Computed values

KNaBi2Hf4O12 (Pmm2), +1% biaxial strain parallel to (100), zero out-of-plane strain / DFT-PBEsol (remark: doubtful) / average electron effective mass: 0.53 m_e
MgLa2TiO6 (P21/c), +3% uniaxial strain along [100], other dimensions held / DFT-PBE / mean nearest-neighbour distance: 2.092 Å / shortest O–neighbor distance in the first coordination shell: 1.984 Å / distance from oxygen to the furthest atom in its first coordination sphere: 2.144 Å
Ga3As2Sb (Cm), +0.8% uniaxial strain along [001] / DFT-PBE / strain energy: 0.442 meV per atom / uniaxial tensile stress (negative in compression): 0.720 GPa
Sc2GaN3 (C2/c) / DFT-PBE / heat of formation: -1.22 eV per atom
ZrTe2 (zirconium ditelluride), 2D sheet, uniaxial strain of +1% parallel to the shortest primitive vector, no Poisson relaxation / DFT (LDA) / vacuum work function: 5.11 eV
Ga2AlAs2Sb (P3m1) / DFT-PBEsol / G_Hill: 35.78 GPa / Young's modulus E in the Hill approximation: 90.17 GPa / stiffness matrix element C11: 115.7 GPa / stiffness matrix element C12: 40.49 GPa / stiffness matrix element C13: 31.48 GPa / stiffness matrix element C33: 125.7 GPa
PtNi3Ge4 (Pm), (100) in-plane biaxial strain of +0.75% / optB86b-vdW / DOS near E_F (about ±0.2 eV): 0.330 states/eV per atom
Al3InN4 (R-3m), at a pressure of 20 GPa / PET-OMat-S (machine-learned potential) / cell volume per atom: 8.8 Å3/atom